| formula | system | theory | remark | result |
|---|---|---|---|---|
| gaseous TaFCl | name: chlorofluorotantalum | r2SCAN-D4//ωB97X-D3(BJ) | not checked against measurements; a ground state's spin is unsure | vertical IP 8.31 eV; adiabatic ionisation potential (AIP) 7.85 eV; vertical electron affinity (VEA) 1.12 eV; adiabatic electron affinity (EA_a) 1.13 eV; vertical detachment energy (VDE) of the anion 1.19 eV |
| gaseous CpH | name: cyclopentadiene | r2SCAN-D4//ωB97X-D3(BJ) | this method's mean absolute error is over its lab check's limit | vertical IP 8.38 eV |
| gaseous AlF3(C2H4) | name: (ethylene)trifluoroaluminium | PBE0-D3(BJ)//ωB97X-D3(BJ) | not checked against measurements | vertical IP 12.19 eV; AIE (cation is a loosely bound fragment complex) 10.50 eV; adiabatic electron affinity including structural rearrangement of the anion 1.51 eV; vertical detachment energy (VDE) of the structurally rearranged anion 2.86 eV |
| gaseous In(dmp) | name: (3-dimethylaminopropyl)indium | r2SCAN-D4//ωB97X-D3(BJ) | not checked against measurements | vertical IP 6.35 eV; adiabatic ionisation potential (AIP) 6.15 eV |
| gaseous WOF4 | name: tetrafluorooxotungsten | r2SCAN-D4//ωB97X-D3(BJ) | not checked against measurements | vertical IP 13.57 eV; adiabatic ionisation potential (AIP) 12.54 eV; vertical electron affinity (VEA) 1.54 eV; adiabatic electron affinity (EA_a) 2.05 eV; vertical detachment energy (VDE) of the anion 2.63 eV |
| gaseous [GaF3]2 | name: gallium trifluoride dimer | r2SCAN-D4//ωB97X-D3(BJ) | this method's mean absolute error is over its lab check's limit | vertical IP 13.13 eV |
| gaseous HfCp(OMe) | name: (cyclopentadienyl)(methoxo)hafnium | PBE0-D3(BJ)//ωB97X-D3(BJ) | not checked against measurements | vertical IP 6.18 eV; adiabatic ionisation potential (AIP) 5.78 eV; vertical electron affinity (VEA) 0.24 eV; adiabatic electron affinity (EA_a) 0.29 eV; vertical detachment energy (VDE) of the anion 0.30 eV |
| gaseous GaH3(CO) | name: carbonyltrihydridogallium | ωB97M-V//ωB97X-D3(BJ) | not checked against measurements | vertical IP 10.82 eV; adiabatic ionisation potential (AIP) 9.83 eV; adiabatic electron affinity (EA_a) 0.52 eV; vertical detachment energy (VDE) of the anion 1.51 eV |
| gaseous Si2Cl6 | name: hexachlorodisilane (HCDS) | CCSD(T)//ωB97X-D3(BJ) | - | vertical IP 10.75 eV; adiabatic ionisation potential (AIP) 9.87 eV |
| gaseous HfOCl2 | name: dichlorooxohafnium | r2SCAN-D4//ωB97X-D3(BJ) | not checked against measurements | vertical IP 10.61 eV; adiabatic ionisation potential (AIP) 10.11 eV; vertical electron affinity (VEA) 2.17 eV; adiabatic electron affinity (EA_a) 2.21 eV; vertical detachment energy (VDE) of the anion 2.37 eV |
| gaseous MoOI2 | name: diiodooxomolybdenum | r2SCAN-D4//ωB97X-D3(BJ) | not checked against measurements | vertical IP 8.39 eV; adiabatic ionisation potential (AIP) 8.38 eV; adiabatic electron affinity (EA_a) 2.09 eV |
| gaseous CoHCl2 | name: dichlorohydridocobalt | CCSD(T)//ωB97X-D3(BJ) | not checked against measurements; spin-contaminated | vertical IP 10.22 eV; ionization energy (adiabatic, cation rearranged) 8.29 eV; vertical electron affinity (VEA) 2.65 eV; adiabatic electron affinity (EA_a) 3.21 eV |